DFT results

Compound & Space group & Functional & D$_{calc}$ [g/cc] & Mean NN distance [Å] & a [Å] & Lattice parameter c [Å] & Average nearest-neighbor distance at the 9-coordinate Sb site [Å] \\
\hline
tetragonal MnFeSb (manganese iron antimonide) & P4/nmm & DFT-PBEsol & 8.394 & 2.533 & 3.934 & 11.89 & 2.683 \\